Calculated properties

crystal  space group  functional  E_f [eV/atom]
Be3ZnTe3S  R3m  r²SCAN  -0.6